Simulation summary

Task: estimate the r2SCAN+rVV10 result for Co_4 cluster on α-cristobalite SiO2(101) with 4.9 single silanols per nm² (non-reacted adsorption configuration) (remark: this method missed its lab check; may include a change of the surface itself; rests on an intact structure that is metastable against reacting with the surface; the flat form isn't level).
Answer: heaped or upright minus flat-lying energy difference -0.29 eV